Computed values

* bilayer of a-HfO2 on top of a-InGaZn4O7, Ga atom (bonded to 3 O at 1.81 to 1.84 Å and 1 N at 1.91 Å; bonded to the added N; 4.9 Å into the amorphous InGaZn4O7 from the interface) at N on O's site with added H (charge 0; 6.8 Å into the amorphous InGaZn4O7 from the interface) in a stack: PBEsol ΔSCF on HSE06 geometries (remark: atoms' shifts narrowly missed their lab check; one small model of the interface) core-level Ga 2p binding-energy shift (relative to the same atom without the defect) -0.10 eV, initial-state part of the Ga 2p shift (relative to the same atom without the defect) 0.04 eV, final-state (screening) part of the Ga 2p shift (relative to the same atom without the defect) -0.14 eV
* amorphous Ga-Zn mixed oxide with a molar Ga-to-Zn ratio of 1:5, Ga atom (with a share of the trapped electrons; neighbours O at 1.87, 1.88 and 1.94 Å; nearest metal Zn at 2.44 Å; 1.55 Å from the defect) at an O vacancy (charge 0; the missing O was bonded to 1 Ga and 3 Zn; nearest metals Ga at 1.5 Å, Zn at 1.6 Å, Zn at 2.7 Å, Zn at 2.8 Å and Zn at 3.1 Å): LAK ΔSCF on r²SCAN geometries (remark: not checked against measurements; a learned potential made the glass) core-level Ga 2p binding-energy shift (relative to its element's mean in the defect-free film) -0.85 eV